We ran HSE06 ΔSCF on r²SCAN+rVV10 geometries on a surface Hf atom (bonded to 6 O, and to N of the adsorbate; 1.8 Å below the adsorbate-free surface's top heavy atom) beside the adsorbed product of the step O-Hf(C5H5)(NMe2)2* + H2O → O-Hf(C5H5)(NMe2)(OH)* + HNMe2 (earlier: HfCp(NMe2)3 binds at O-H and loses NMe2 as HNMe2) on hydroxylated ($\bar{1}$11) face of monoclinic-phase HfO$_2$ bearing 2.3 terminal and 2.3 bridging OH groups per square nanometer (coverage 0.76 per nm²) (remark: its lab check passed, but had no case like this; the product may have lower forms; less sure for a transition metal in a compound) and found that its hafnium 4f7/2 core-electron binding energy shift (ΔCEBE) from the same level in the substrate is 0.05 eV.